Computed values

W2MoC3 (space group P63/mmc) by r²SCAN → volume per atom 10.4 Å^3/atom